| Formula | Symmetry | Case | Method | Computed E_g [eV] |
|---|---|---|---|---|
| C4H10Se | P21 | at 3 GPa | DD-r²SCANH | 5.85 |
| C20H16Cl4Cu4As4 | #2 | - | PBEsol+D3(BJ) | 1.51 |